Computed values

We ran r²SCAN on Sr₃MoO₆ (#1) and found that its hole effective mass at 13 degrees from the crystallographic a direction is 30 mₑ.